InGaS2, sheet by DFT-LDA (remark: doubtful) -> ionization potential (IP) 6.28 eV